Formula & Symmetry & Case & Method & Remark & Total spin moment m$_{s}$ of the cell [μ_B] & Maximum local spin moment [μ_B] \\
\hline
Ba3Au2Zn2As4 & P-3m1 & neutral As vacancy (3-fold site), 33-atom cell & optPBE-vdW & doubtful & 0.333 & 0.019 \\